Task: estimate the DFT-HSE06 result for an Ag substitutional on Hg in trigonal HgCd5S4Se2 in P3m1 (1 in 4).
Answer: calculated energy of the lowest unoccupied state relative to the highest occupied state 0.000 eV

Q: What does DFT-r2SCAN give for a Lu substitutional on Ba (8-fold site) in tetragonal In2Ba3O6 in I4/mmm (1 in 9)?
A: The ΔE_sub is -1.05 eV.